Computed values

formula, system, theory, remark, result
pristine Cu2O(111), "Ga atom (in C2H6Ga; bonded to 2 C, and to 2 O of the surface) of reacted GaMe3 (split into C2H6Ga (on O) and CH3O (with O from the slab, with no bond to the surface)), adsorbed at a surface density of 0.81 × 10¹⁴ per cm²", r²SCAN ΔSCF on r²SCAN+rVV10 geometries, "not checked against measurements; another termination may be more stable; the surface is metastable, as it has a lower form; includes a rearrangement of the slab; other products may be lower", Ga 2p3/2 BE shift vs. Ga with 3 C neighbors in gaseous Me3Ga -1.18 eV; initial-state Ga 2p3/2 binding energy shift vs. Ga bonded to 3 C in gas-phase GaMe3 0.27 eV; final-state (screening) contribution to the Ga 2p3/2 core-level shift relative to Ga bonded to 3 C in gaseous GaMe3 -1.45 eV
clean W(110), "Ga atom (bonded to 3 C, and to 3 W of the surface) of intact adsorbed GaEt3, adsorbed at a surface density of 0.88 × 10¹⁴ per cm²", RPBE ΔSCF on r²SCAN+rVV10 geometries, "not checked against measurements; at best metastable, as a reacted form is lower", "ΔBE(Ga 2p3/2) + Φ(adsorbate-free surface), relative to Ga coordinated to 3 C in gaseous GaEt3 -1.97 eV"
pristine GaN(10-10), "surface Ga atom (bonded to 3 N, and to O of the adsorbate; level with the adsorbate-free surface's top heavy atom; Ga-N 1.91 to 1.98 Å, Ga-adsorbate O 1.87 Å) beside reacted hexafluoroacetylacetone (enol) (split into C5HF6O2 (on Ga and N) and H (on N)), adsorbed at a surface density of 1.01 × 10¹⁴ per cm²", PBEsol ΔSCF on r²SCAN+rVV10 geometries, "its lab check passed, but had no case like this; other products may be lower", Ga 2p3/2 core-level shift with respect to the substrate line 0.71 eV
amorphous InGaZnO4 with 6.9 OH groups/nm², "surface Ga atom (bonded to 3 O, and to O of the adsorbate; 1.5 Å below the adsorbate-free surface's top heavy atom) beside the adsorbed product of the step O-SnBr3* + H2O → O-SnBr2(OH)* + HBr (earlier: SnBr4 binds at O-H and loses Br as HBr), adsorbed at a surface density of 0.86 × 10¹⁴ per cm²", r²SCAN ΔSCF on r²SCAN+rVV10 geometries, "its lab check passed, but had no case like this; one small patch, and a learned potential made the glass; the surface is metastable, as it has a lower form; the product may have lower forms", Ga 2p3/2 core-level shift with respect to the substrate line 0.80 eV; initial-state component of the Ga 2p3/2 binding energy shift with respect to the substrate line 0.42 eV; final-state contribution to the Ga 2p3/2 core-level shift relative to the substrate peak 0.38 eV
OH-terminated β-Ga2O3(010) with 5.8 terminal and 5.8 bridging hydroxyls per nm², "Ga atom (in CH2Ga; bonded to C, and to 3 O of the surface) of the adsorbed product of the step O-GaMe2* → O-Ga(CH2)* + CH4 (earlier: GaMe3 binds at O-H and loses Me as CH4), adsorbed at a surface density of 0.73 × 10¹⁴ per cm²", HSE06 ΔSCF on r²SCAN+rVV10 geometries, "its lab check passed, but had no case like this; the product may have lower forms", Ga 2p3/2 core-level shift with respect to the substrate line 0.33 eV
pristine In0.5Ga0.5As(110), "surface Ga atom (bonded to 3 As, and to O of the adsorbate; 0.6 Å below the adsorbate-free surface's top heavy atom) beside intact adsorbed HCOOH, adsorbed at a surface density of 0.69 × 10¹⁴ per cm²", HSE06 ΔSCF on r²SCAN+rVV10 geometries, "its lab check passed, but had no case like this; the alloy is an ordered stand-in", Ga 2p3/2 core-level shift with respect to the substrate line 0.16 eV
pristine GaAs(110), "surface Ga atom (bonded to 3 As, and to C of the adsorbate; 0.3 Å below the adsorbate-free surface's top heavy atom) beside intact adsorbed MgCp2, adsorbed at a surface density of 0.74 × 10¹⁴ per cm²", PBEsol ΔSCF on r²SCAN+rVV10 geometries, "its lab check passed, but had no case like this; partly dissociated, with a bond stretched by over 18%", Ga 2p3/2 core-level shift with respect to the substrate line -0.05 eV
hydroxylated α-Al2O3(0001) slab carrying 15.3 bridging OH groups per square nanometer of surface, "Ga atom (bonded to 3 N, and to O of the surface) of intact adsorbed Ga(NMe2)3, adsorbed at a surface density of 0.73 × 10¹⁴ per cm²", HSE06 ΔSCF on r²SCAN+rVV10 geometries, not checked against measurements, core-level Ga 2p3/2 binding-energy shift (relative to Ga bonded to 3 N in gaseous Ga(NMe2)3) -1.08 eV
clean Si-Co-Si trilayer-terminated CoSi2(111), "Ga atom (in a molecule with no bond to the surface; bonded to 3 C) of intact adsorbed GaEt3, adsorbed at a surface density of 0.91 × 10¹⁴ per cm²", RPBE ΔSCF on r²SCAN+rVV10 geometries, "not checked against measurements; at best metastable, as a reacted form is lower; a charge-transfer final state, so the main line may lie higher", "ΔBE(Ga 2p3/2) + Φ(adsorbate-free surface), relative to Ga coordinated to 3 C in gaseous GaEt3 -2.45 eV"
"hydroxylated wurtzite ZnO(0001), with 5.6 bridging OH per nm²", "Ga atom (in C2H7GaNO; bonded to O and N, and to 2 O of the surface) of the adsorbed product of the step O-Ga(NMe2)2* + H2O → O-Ga(NMe2)(OH)* + HNMe2 (earlier: Ga(NMe2)3 monomer binds at O-H and loses NMe2 as HNMe2), coverage 0.92 per nm²", HSE06 ΔSCF on r²SCAN+rVV10 geometries, not checked against measurements; the slab has an unscreened polarization field; the product may have lower forms, core-level Ga 2p3/2 binding-energy shift (relative to Ga bonded to 3 N in gaseous Ga(NMe2)3) -2.79 eV